{"compound": "Zr3C2As2", "space_group": "R-3m", "system": "(0001) surface", "method": "r²SCAN", "electron work function [eV]": 5.54}
{"compound": "monoclinic CuMg2AlTe4", "space_group": "No. 7", "method": "HSE", "calculated band gap Eg [eV]": 2.59}
{"compound": "rhombohedral Mg4N2S", "space_group": "No. 166", "method": "r2SCAN+rVV10", "E_f [eV/atom]": -0.99}
{"compound": "stillwellite-type BaBAsO5", "method": "HSE", "calculated band gap Eg [eV]": 5.82}
{"compound": "orthorhombic CO2", "space_group": "No. 64", "system": "substitutional nitrogen on the oxygen site (N_O)", "method": "the study of a defect (r2SCAN+rVV10, against HSE06's band edges)", "E_form (mid-gap Fermi level, growth conditions favoring the defect) [eV]": 3.84}
{"compound": "trigonal Ta2SnN", "space_group": "No. 164", "method": "r²SCAN", "bulk modulus B0 [GPa]": 76}
{"compound": "rhombohedral LuCuO2 (01-12) surface", "space_group": "No. 166", "method": "r²SCAN", "valence band maximum below the vacuum level [eV]": 4.70}
{"compound": "BaIr2O6", "space_group": "P63/mcm", "method": "r²SCAN", "ρ [g/cm3]": 7.55, "formation energy with respect to competing phases [meV/atom]": 19, "E_coh per atom [eV/atom]": 5.11}
{"compound": "tetragonal ThRu2Ge2 (001) surface", "space_group": "No. 139", "system": "a different cut", "method": "r²SCAN", "surface energy σ [J m-2]": 1.36}
{"compound": "monoclinic CeFeGe2", "space_group": "No. 11", "method": "r²SCAN", "ρ [g/cm3]": 7.26, "formation energy with respect to competing phases [meV/atom]": 33, "E_coh per atom [eV/atom]": 4.61, "total density of states (TDOS) at EF [per eV per atom]": 0.54}
{"compound": "CdZnSn2O6", "space_group": "P-1", "method": "r²SCAN", "mean atomic volume [Å^3/atom]": 12.6}
{"compound": "CsC8Te", "space_group": "P-1", "method": "r²SCAN", "ρ [g/cm3]": 2.94, "formation energy with respect to competing phases [meV/atom]": 41, "E_coh per atom [eV/atom]": 6.56, "total density of states (TDOS) at EF [per eV per atom]": 0.16}